First-principles data

SrAg2Zn in R-3m, neutral C interstitial, 32-atom cell by r2SCAN -> average DOS within approximately ±0.4 eV of the Fermi level 0.426 states/eV per atom
rhombohedral TiNb2Ta2C5 in R3m, no. 160, neutral vacant carbon site (next to 3 Nb and 3 Ti), 40-atom cell by PBEsol -> average DOS within approximately ±0.4 eV of the Fermi level 0.342 states/eV per atom
tetragonal Cr2WV in P4/mmm, no. 123, neutral vanadium-on-tungsten antisite defect, 32-atom cell by r2SCAN -> average DOS within approximately ±0.4 eV of the Fermi level 0.635 states/eV per atom
trigonal AgSbTe2 in P-3m1, no. 164 by HSE12s -> average DOS within approximately ±0.4 eV of the Fermi level 0.433 states/eV per atom
monoclinic Ag5Zr in C2/m, no. 12, lithium at the silver position (next to 12 Ag), 1 in 30 by HSE06 -> average DOS within approximately ±0.4 eV of the Fermi level 0.383 states/eV per atom
TiNbMoCo in F-43m by WC -> average DOS within approximately ±0.4 eV of the Fermi level 0.704 states/eV per atom
LaFe2PN in Cmcm, Se substituting for P, 1 in 6 by HISS (remark: doubtful: it relaxed to a cell whose proportions differ from the given one's by over 8%) -> average DOS within approximately ±0.4 eV of the Fermi level 0.109 states/eV per atom, DOS spin polarization near EF -84.49 %, net spin magnetisation per cell 40.99 Bohr magnetons, maximum spin magnetic moment on a single atom 3.248 Bohr magnetons
monoclinic Y3Ca2S6 in C2/m, no. 12, neutral calcium-on-yttrium antisite defect (site 1 of 2), 33-atom cell by SG4 -> average DOS within approximately ±0.4 eV of the Fermi level 0.195 states/eV per atom
trigonal Al3Pd2IrY3 in P31m, no. 157 by HSE12s -> average DOS within approximately ±0.4 eV of the Fermi level 0.560 states/eV per atom
tetragonal CuO in P42/mmc, no. 131, antimony at the copper position, 1 in 16 by r2SCAN (remark: doubtful: the cells may be in different spin or electronic states, so their differences needn't come from the stated change) -> average DOS within approximately ±0.4 eV of the Fermi level 0.587 states/eV per atom
orthorhombic Al4Au2PtPdCa2 in Amm2, no. 38 by r2SCAN-L -> average DOS within approximately ±0.4 eV of the Fermi level 0.478 states/eV per atom, mixing enthalpy with respect to I4mm CaPtAuAl2 and I4mm CaPdAuAl2 -0.670 meV atom⁻¹
tetragonal Zr5Te4 in I4/m, no. 87, chlorine at the tellurium position, 1 in 12 by r2SCAN+SOC -> average DOS within approximately ±0.4 eV of the Fermi level 0.601 states/eV per atom
Hf2Co5B4 in Fmmm by rMS-RPBEl -> average DOS within approximately ±0.4 eV of the Fermi level 0.470 states/eV per atom
monoclinic Sn3TaS8 in P2/m, no. 10, neutral interstitial copper atom, 24-atom cell by HSE06+D3(BJ) -> average DOS within approximately ±0.4 eV of the Fermi level 0.165 states/eV per atom
tetragonal Pd2RuTa in P4/mmm, no. 123, hafnium at the tantalum position, 1 in 8 by optB88-vdW -> average DOS within approximately ±0.4 eV of the Fermi level 0.704 states/eV per atom
tetragonal Y4AsSe3 in I4/mmm, no. 139, zirconium at the yttrium position (next to 2 As and 4 Se), 1 in 16 by TM -> average DOS within approximately ±0.4 eV of the Fermi level 0.443 states/eV per atom
trigonal Zn2Ni3Zr in P-3m1, no. 164 by r2SCAN+rVV10 -> average DOS within approximately ±0.4 eV of the Fermi level 0.612 states/eV per atom
Cr3Si in Pm-3n, Ag substituting for Si, 1 in 8 by HSE06 -> average DOS within approximately ±0.4 eV of the Fermi level 0.484 states/eV per atom
Ir2RhGa6 in P-3m1, Si substituting for Ga (next to 4 Ir), 1 in 24 by WC -> average DOS within approximately ±0.4 eV of the Fermi level 0.425 states/eV per atom
monoclinic Nb2HfSnS8 in P2/m, no. 10, neutral tin-on-sulfur antisite defect (next to 1 Nb and 2 Sn), 24-atom cell by HSE06+D3(BJ) -> average DOS within approximately ±0.4 eV of the Fermi level 0.249 states/eV per atom
tetragonal InPd2Hf in P4/mmm, no. 123, neutral hafnium-on-indium antisite defect, 32-atom cell by r2SCAN+rVV10 -> average DOS within approximately ±0.4 eV of the Fermi level 0.457 states/eV per atom
2H-TaSe2 in P63/mmc, no. 194 by mBEEF -> average DOS within approximately ±0.4 eV of the Fermi level 0.638 states/eV per atom
cubic Au7Ni in Fm-3m, no. 225 by HSE06 (remark: doubtful: the average over energy may be far from the value at the Fermi level itself, and can even change the other way) -> average DOS within approximately ±0.4 eV of the Fermi level 0.283 states/eV per atom
monoclinic ordered Ge1.5Si3.5C in Cm, no. 8, sulfur at the carbon position (next to 2 Ge and 2 Si), 1 in 6 by TM -> average DOS within approximately ±0.4 eV of the Fermi level 0.125 states/eV per atom